We ran PBEsol on VPt₂S₃Se₃ (No. 156) and found that its total magnetic moment per atom is 0.13 Bohr magnetons per atom.

We ran r2SCAN on MnFePdNi (No. 25) and found that its total magnetic moment per atom is 1.97 Bohr magnetons per atom.

When CrMnO₄ (No. 65) (at 5 GPa) is calculated with r2SCAN, the total magnetic moment per atom is 0.17 Bohr magnetons per atom. Measurements on Mn0.5Cr0.5O2 (alloy, orthorhombically distorted rutile, CaCl2 type, Pnnm) at ambient pressure find a saturation moment per atom of 0.107 μB.

When VAlO₃ (No. 148) (ε_biax = -3% in the (0001) plane) is calculated with PBEsol, the total magnetic moment per atom is 0.20 Bohr magnetons per atom.

When LiCoF₄ (No. 14) is calculated with r2SCAN, the total magnetic moment per atom is 0.00 Bohr magnetons per atom.

We ran r2SCAN on chromium diselenide (CrSe₂) (No. 164) and found that its total magnetic moment per atom is 0.77 Bohr magnetons per atom.

When stannite copper iron tin sulfide (+4.5% uniaxial deformation along [110]) is calculated with PBE, the total magnetic moment per atom is 0.49 Bohr magnetons per atom.

When Fe3Co3Pb2C2 (Pmmm) is calculated with PBEsol, the total magnetic moment per atom is 0.58 Bohr magnetons per atom.

When ordered Ba₀.₅Sr₀.₅CrO₃ (No. 225) is calculated with PBEsol, the total magnetic moment per atom is 0.00 Bohr magnetons per atom.

When Sr₂MnCoO₆ (No. 123) (shear strain of +3.6% between the [100] and [001] directions) is calculated with PBE, the total magnetic moment per atom is 0.54 Bohr magnetons per atom.

When Li₂Ni₃SbO₈ (No. 166) (ε_biax = +3% in the (0001) plane) is calculated with PBE, the total magnetic moment per atom is 0.21 Bohr magnetons per atom.

When Co₅Ni₂SiGe₃ (No. 187) is calculated with r2SCAN, the total magnetic moment per atom is 0.42 Bohr magnetons per atom.

When Fe₂Pt₃Ni₃ (No. 47) is calculated with PBE, the total magnetic moment per atom is 1.17 Bohr magnetons per atom.

We ran r2SCAN+rVV10 on LaGd₃S₆ (No. 156) and found that its total magnetic moment per atom is 2.10 Bohr magnetons per atom.

When Sr₃FeN₃ (No. 176) is calculated with r2SCAN (remark: not the ground state), the total magnetic moment per atom is 0.32 Bohr magnetons per atom.

We ran PBEsol on Cu2CdSiO4 (P-3m1) and found that its total magnetic moment per atom is 0.00 Bohr magnetons per atom.

We ran PBEsol on calcium ruthenium trioxide (CaRuO₃) (No. 140) and found that its total magnetic moment per atom is 0.07 Bohr magnetons per atom.

We ran revTPSS on an isolated sheet of Zn₃CoBr₈ and found that its total magnetic moment per atom is 0.25 Bohr magnetons per atom.

We ran r2SCAN on Sr2VOF6 (Cc) and found that its total magnetic moment per atom is 0.10 Bohr magnetons per atom.

When Ta6Co6Ni (R-3m) is calculated with PBE, the total magnetic moment per atom is 0.00 Bohr magnetons per atom.

We ran PBE+U on GdAgTi₂O₆ (No. 26) and found that its total magnetic moment per atom is 0.70 Bohr magnetons per atom.

We ran revTPSS on Fe₂PBr (No. 166) (at 6 GPa) and found that its total magnetic moment per atom is 0.49 Bohr magnetons per atom.

We ran PBE+D3(BJ) on VSnS₄ (No. 164) (+2% uniaxial deformation along [1-100]) and found that its total magnetic moment per atom is 0.17 Bohr magnetons per atom.

We ran PBEsol on an isolated sheet of MnCuSSe (remark: not the ground state) and found that its total magnetic moment per atom is 1.00 Bohr magnetons per atom.